1. SrAg₂Se₂ (R-3m, #166): DFT-r2SCAN E above hull 70 meV/atom, atomisation energy per atom 3.48 eV per atom, density 6.36 g/cm^3